TM predicts that PbGeO4 (space group Pnc2, No. 30) has an energy of mixing from PbO2 and GeO2 in the Pbcn structure of 69.27 meV/atom.